crystal, symmetry, case, theory, remark, result
amorphous HfO2 with 6.7 OH/nm², -, "HfCl4 adsorbed on a full inhibitor layer of trimethoxy(propyl)silane (bound by Si(nPr)(OMe)3 + H* → SiC5H13O2* + CH4O; 2.5 per nm²), less one molecule per cell,, 1.19 nm² supercell", transition-state theory on ωB97M-V//r2SCAN+rVV10, not checked against measurements; one patch of a glass that a learned potential made; with estimated vibrations, Arrhenius activation energy of molecular desorption (250 °C) 1.87 eV; log10 of the rate constant of molecular desorption in s⁻¹ (150 °C) -4.2; log10 of the rate constant of molecular desorption in s⁻¹ (250 °C) 0.1; log10 of the rate constant of molecular desorption in s⁻¹ (350 °C) 2.9
Ge–Ge bond cleavage in the SiGe cluster model Ge(SiH3)2(OH)-GeH3 by HF2⁻ in aqueous solution, -, "reactants plus 3 explicit H2O, etchant conc. 1 M, direct non-adduct route", PBE0-D3(BJ)/SMD//B3LYP-D4, "this method missed its lab check; in ωB97M-V/SMD it lies below a neighboring minimum, so is no barrier from that side", "Gibbs energy of the third transition state relative to the separated reactants (H transfer, 25 °C) 131.8 kJ/mol"
single In atom on freestanding graphene with a divacancy reconstructed into three pentagons and three heptagons, -, "adsorbed state, relaxed", r2SCAN+rVV10, -, Bader charge of In 0.65 e; Hirshfeld moment of In 0.00 μB; net spin moment 0 μB; shortest In-C distance 2.57 Å
dissociation of adsorbed CHNH into adsorbed HCN and H on the Al/Co-terminated CoAl(110) surface, -, -, harmonic transition-state theory on optB88-vdW//rev-vdW-DF2, the same calculation in rev-vdW-DF2 missed its lab check on barriers, "log10 of the forward rate constant in s⁻¹ (200 °C) 0.7; log10 of the forward rate constant in s⁻¹ (300 °C) 3.0; log10 of the forward rate constant in s⁻¹ (400 °C) 4.5; log10 of the backward rate constant in s⁻¹ (300 °C, per site at unit coverages) -2.2"
gas-phase dissociation HfMe2⁺ → HfMe + CH3⁺, -, -, ωB97M-V//ωB97X-D3(BJ), not checked against measurements, dissociation energy at 0 K 6.32 eV
"HCOOH/NiAl(110), clean surface", -, "adsorbed without dissociation, 1.08/nm²", r2SCAN+rVV10, this method missed its lab check, adsorption energy (negative if bound) -0.91 eV
a-SiO2 with CH3 bonded to surface Si at 4.1 groups/nm², -, "Hf atom (in a molecule with no bond to the surface; bonded to 4 N) of intact adsorbed Hf(NEtMe)4, areal coverage of 0.69 per square nanometer", PBEsol ΔSCF on r2SCAN+rVV10 geometries, "its lab check passed, but had no case like this; one small patch, and a learned potential made the glass; its calibration, in a metal, may not carry over; less sure for a transition metal in a compound", "core-level Hf 4f7/2 binding energy (from the vacuum level of the adsorbate-free surface, calibrated to one measured line) 19.19 eV"
Ti(cyclo[CCHCHCHCH])Cp adsorbed on Al-terminated Al3Ti(110), -, -, rev-vdW-DF2, -, shortest bond from adsorbate Ti to surface Al 2.78 Å; shortest bond from adsorbate Ti to surface Ti 2.81 Å; shortest bond from adsorbate C to surface Al 2.06 Å; longest Ti-C bond length within the adsorbate 2.44 Å; longest C-C bond length within the adsorbate 1.48 Å
"amorphous multicomponent oxide with In, Ga and Zn cations in a mole ratio of 5:1:6", -, "In atom (neighbours O at 2.03, 2.04, 2.14, 2.26 and 2.33 Å; nearest metal Zn at 2.93 Å; 2.46 Å from the defect) at an O vacancy holding one H (charge 0; as H on metal; the missing O was bonded to 3 In and 1 Zn; nearest metals Zn at 1.9 Å, In at 2.5 Å, Zn at 2.6 Å, In at 2.6 Å and In at 2.8 Å)", LAK on r2SCAN geometries, not checked against measurements; a learned potential made the glass; the structure isn't a minimum in HSE06; it may ionize in a larger cell; the isotropic part lacks core polarization; this form is never the stable one in HSE06, isotropic ¹¹⁵In hyperfine coupling 197 MHz; principal ¹¹⁵In hyperfine value (smallest in size) 193 MHz; principal ¹¹⁵In hyperfine value (middle in size) 194 MHz; principal ¹¹⁵In hyperfine value (largest in size) 205 MHz
bare Si(001)-2×1 surface, -, "reaction AsH2C(CH3)3(g) → AsHC(CH3)3* + H* (dissociative adsorption) at the two atoms of one dimer (bare Ge and bare Ge), 2.36 nm² surface cell", r2SCAN+rVV10, -, As-Ge distance at the transition state (a bond that the reaction forms) 2.44 Å; H-Ge distance at the transition state (a bond that the reaction forms) 2.02 Å; As-H distance at the transition state (a bond that the reaction breaks) 1.69 Å; lower bound on the transition state's imaginary frequency 720 cm-1
Hf0.5Zr0.5O2 (polar orthorhombic Pca2₁) doped with Pb on 6.25% of the cation sublattice and charge-balanced by vacancies on 3.12% of O sites, -, "zero stress, one Hf15Zr15Pb2O62 special quasirandom structure (SQS)", r²SCAN, not checked against measurements, lattice constant a 5.299 Å; lattice constant b 5.044 Å; lattice constant c 5.115 Å
"the aqueous cleavage of the Zn-O bond of Zn(OH)(H2O)2-OSn(OH)3 (a cluster model of an oxide of In, Ga, Zn or Sn, such as IGZO or ITO) by H2O2 (keeping its O-O bond)", -, "3 further explicit waters, etchant at 1 mol/L, a path on which the metal first binds the new group", r2SCAN-D4/SMD//B3LYP-D4, "this method missed its lab check; includes the metal's uptake of water; the metal may hold too few waters; forms with a further bridge, which can be much lower, were left out", "Gibbs energy of the reactant complex relative to the separated reactants (25 °C) -79.0 kJ/mol; Gibbs energy of the first transition state relative to the separated reactants (Zn-O forms, 25 °C) -62.5 kJ/mol; Gibbs energy of the intermediate relative to the separated reactants (with the bond whole and a new group other than water on the metal, 25 °C) -69.0 kJ/mol; Gibbs energy of the second transition state relative to the separated reactants (2 Zn-O bonds break, 25 °C) -56.7 kJ/mol; Gibbs energy of the product complex relative to the separated reactants (25 °C) -61.0 kJ/mol"
"amorphous multicomponent oxide with In, Ga and Zn cations in a mole ratio of 1:3:2", -, "O atom (bonded to 2 In and 1 Ga; to 2 In, 1 Ga and 1 Zn without the defect; 3.18 Å from the defect) at interstitial H (charge -1; as a hydroxyl; nearest metals Ga at 2.5 Å, Zn at 2.5 Å, Ga at 2.6 Å, In at 3.0 Å and Zn at 3.4 Å)", r²SCAN, "such values missed their lab check; a learned potential made the glass; metals trap two of the electrons, and in HSE06 such forms are almost never as stable as charge +1", quadrupole coupling C_Q of ¹⁷O 5.21 MHz; field-gradient asymmetry η 0.58
the reaction RuH2(PF3)3* → RuH2(PF3)2* + PF3* on Ru(0001), -, -, r2SCAN+rVV10//rev-vdW-DF2, the same calculation in rev-vdW-DF2 missed its lab check; an earlier saddle may be higher, activation barrier from the adsorbed reactant 0.15 eV
the aqueous equilibrium [TiOF3(OH)]²⁻ + HF ⇌ [TiOF4]²⁻ + H2O, -, -, LC-ωPBE-D3(BJ)/SMD//B3LYP-D4 with no outer waters, "not checked against measurements, and ωB97M-V/SMD's mean absolute error on binding constants is 8.1 log units", log10 of the equilibrium constant at 25 °C 11.7
exchange reaction AlH(CH3)2(g) + AlCl3(g) → AlH(CH3)Cl(g) + Al(CH3)Cl2(g), -, -, ωB97M-V//ωB97X-D3(BJ), not checked against measurements, reaction enthalpy at 298 K -31.8 kJ/mol; Gibbs energy of reaction at 100 °C and 1 bar -37.1 kJ/mol; Gibbs energy of reaction at 200 °C and 1 bar -38.5 kJ/mol; Gibbs energy of reaction at 300 °C and 1 bar -39.8 kJ/mol; Gibbs energy of reaction at 400 °C and 1 bar -41.2 kJ/mol
"amorphous multicomponent oxide with In, Ga and Zn cations in a mole ratio of 4:2:3", -, "In atom (neighbours O at 2.03, 2.14, 2.14 and 2.23 Å; H at 1.86 Å; nearest metal Ga at 3.12 Å; 1.86 Å from the defect) at an O vacancy holding one H (charge +1; as H on metal; the missing O was bonded to 3 In; nearest metals In at 2.0 Å, In at 2.2 Å, In at 2.2 Å, Ga at 3.0 Å and Zn at 3.1 Å)", r2SCAN ΔSCF, "not checked against measurements; a learned potential made the glass; without the cell's charged background, about 0.2 eV higher per unit of positive charge", core-level In 3d binding-energy shift (relative to its element's mean in the defect-free film) 0.09 eV
SiCl adsorbed on Ni(111), -, -, rev-vdW-DF2, this method missed its lab check, "formation energy (against SiH4(g), HCl(g) and H2(g)) -2.25 eV"
a-Si3N4 with 4.3 NH2/nm² and 4.3 NH/nm², -, "etch step (*N)3Si(NH2) + HF(g) + NH3(g) → (*N)3SiF + NH3(g) + NH3(g) (HF replacing NH2, with NH3 as the proton's relay), Si center with Si-N distances of 1.72, 1.75, 1.77 and 1.77 Å before reaction, 1.72 Å bond cleaved, 1.16 nm² simulation cell", HSE06-D3(BJ)//r2SCAN+rVV10, "r2SCAN+rVV10 missed its lab check on barriers; its edge-sharing tetrahedra may be unusually reactive; one patch of a glass that a learned potential made; one site of one small amorphous model; the surface is metastable, as it has a lower form", transition-state energy (relative to the separated reactants) -0.11 eV; reverse barrier (from the adsorbed products) 1.50 eV
gas-phase dissociative ionization e⁻ + Hf(MeCp)2Me(OMe) → Hf(MeCp)2(OMe)⁺ + CH3 + 2 e⁻, -, -, B2GP-PLYP-D3(BJ)//ωB97X-D3(BJ), not checked against measurements, thermochemical threshold energy at 0 K 8.03 eV
clean Ge0.875Sn0.125(001)-(2×1) strained to Ge (−1.9%), -, "reaction BH3(g) → BH2* + H* (dissociative adsorption) at the two atoms of one dimer (bare Ge and bare Ge), 2.56 nm² surface cell", transition-state theory on HSE06-D3(BJ)//r2SCAN+rVV10, r2SCAN+rVV10 missed its lab check on barriers; one random arrangement of the alloy, "log10 of the rate constant of crossing the barrier in s⁻¹ (from the adsorbed state, 300 °C) 12.0; log10 of the rate constant of crossing the barrier in s⁻¹ (from the adsorbed state, 400 °C) 12.2; log10 of the rate constant of crossing the barrier in s⁻¹ (from the adsorbed state, 500 °C) 12.3"
"atomic H adsorbed on hydroxylated monoclinic ZrO2(-111), with 4.5 bridging OH per nm²", -, surface concentration 0.75E14 cm-2, r2SCAN+rVV10, a bond of the surface opens, shortest bond from adsorbate H to surface O 0.97 Å
gaseous Cu(Me-amd), -, "Me-amd: N,N'-dimethylacetamidinato", ωB97M-V//PBE0-D3(BJ), -, ground-state spin multiplicity 1
the gas-phase addition VOCl3 + CH3OH → V(CH3O)(OH)Cl3, -, -, transition-state theory with Eckart tunneling on ωB97M-V//ωB97X-D3(BJ), not checked against measurements; may be far slower at low pressure, "log10 of the reaction probability per collision (100 °C, high-pressure limit) -22.4; log10 of the reaction probability per collision (200 °C, high-pressure limit) -18.9; log10 of the reaction probability per collision (300 °C, high-pressure limit) -16.5; log10 of the reaction probability per collision (400 °C, high-pressure limit) -14.8"
hexagonal AlN, P63mc, "cleavage along a (10-10) plane decorated with He interstitials, wurtzite, 1.62 He atoms/nm² (1 per 4 primitive surface cells), charge-neutral supercell, cleaved across an interlayer spacing of 1.79 Å, both faces terminated by Al and N", r²SCAN, not checked against measurements, change in the rigid work of separation per He atom (from the pure crystal's) -0.78 eV; peak traction (in rigid separation) 43.0 GPa; relative change in the peak traction (from the pure crystal's) -3.4 %
asymmetric 54.0° grain boundary (-2 -11 8)/(-4 -1 2) (Σ63) in fluorite CoSi2, -, -, r2SCAN + Landauer transport, this method missed its lab check on pure metals' clean boundaries; may depend on the cell's size, specific resistance 2.22 fΩ m²; mean electron reflection probability (incident from the (-2 -11 8) grain) 64.0 %; mean electron reflection probability (incident from the (-4 -1 2) grain) 64.1 %; Landauer conductance per area 0.2886 ×10¹⁵ S/m²
cubic Ge, Fd-3m, "Ga_Ge at the (111) extrinsic stacking fault, q = 0, with its own carrier (heavy-doping limit), referenced to the same site in the bulk", HSE06 on r2SCAN geometries (VASP), not checked against measurements; the cell has little or no gap, "site energy (1.2 Å from the fault's middle, in cubic stacking) -0.018 eV; site energy (2.0 Å from the fault's middle, in hexagonal stacking) -0.023 eV"
Al at the Σ3(110) twist GB in bcc Mo, -, "taking the place of molybdenum atoms, 4.75 solute atoms per square nanometre", r²SCAN, the solute's site lies off the boundary plane, "shortest Al-Mo distance 2.68 Å; shortest Al-Al distance 2.73 Å; Bader charge of the Al solute 0.94 e; expansion normal to the boundary, relative to the clean one -0.04 Å"
gas-phase reaction GaH2(SiMe3) → GaH + SiHMe3, -, -, transition-state theory on ωB97M(2)//PBE0-D3(BJ), not checked against measurements, log10 of the high-pressure rate constant in s⁻¹ (200 °C) -3.5; log10 of the high-pressure rate constant in s⁻¹ (300 °C) -0.7; log10 of the high-pressure rate constant in s⁻¹ (400 °C) 1.2
gas-phase reaction Si(OCH3)3(CH2CH2CH3) + Si(O)(OSiH3)3 → Si(OCH2)(OCH3)2(CH2CH2CH3) + Si(OH)(OSiH3)3, -, "second reactant: a molecular model of a non-bridging oxygen, which is an Si-O radical; surface modeled: silica", r2SCAN-D4//ωB97X-D3(BJ), not checked against measurements, reaction enthalpy at 298 K -109.5 kJ/mol
bare Cu(111) slab, -, "reaction Co(CO)3(NO) → Co(CO)2(NO)* + CO*, 0.88 nm² supercell", RPBE//r2SCAN+rVV10, r2SCAN+rVV10 missed its lab check on barriers, activation barrier (from the adsorbed state) -0.20 eV; transition-state energy (relative to the separated reactants) 0.95 eV
rutile phase of TiO2, -, "(111) film strained 25% of the way to the lattice of RhO2, space group Imma, the ideal rutile cell's axes a ≤ b", GGA-PBEsol, the same calculation in r2SCAN+rVV10 missed its lab check; its symmetry isn't settled; r2SCAN+rVV10 missed a lab check of how strain shifts anatase's soft mode; undoped rutile TiO2 comes out much too soft, soft-mode frequency along a 86 cm-1; soft-mode frequency along b 86 cm-1; soft-mode frequency along c 68 cm-1; soft-mode share of the ionic permittivity along a 0.17; soft-mode share of the ionic permittivity along b 0.17; soft-mode share of the ionic permittivity along c 0.51